DFT results

At the r2SCAN+U level, Mg5Mn2O8 (Immm) shows a computed direct gap Eg^dir of 1.16 eV. At the HSE level, Li2ZnSiO4 (Pc, No. 7) shows a computed direct gap Eg^dir of 6.07 eV. At the HSE level, PdCl2 (C2/m, No. 12) shows a computed direct gap Eg^dir of 2.67 eV. According to HSE, Li4NCl (R-3m, No. 166) has a computed direct gap Eg^dir of 3.09 eV, a density ρ of 1.72 g/cm3 and a decomposition energy (negative if stable) of -8 meV atom⁻¹. According to HSE, CsK4CuSb2 (R-3m, No. 166) has a computed direct gap Eg^dir of 1.96 eV. At the r2SCANh level, AgCoSeCl (I2_12_12_1, No. 24) shows a computed direct gap Eg^dir of 2.60 eV and a density ρ of 4.72 g/cm3. At the HSE level, BiScS3 (R3c, No. 161) shows a computed direct gap Eg^dir of 2.45 eV. At the r2SCAN+U level, K2NiO3 (Cmcm, No. 63) shows a computed direct gap Eg^dir of 0.84 eV.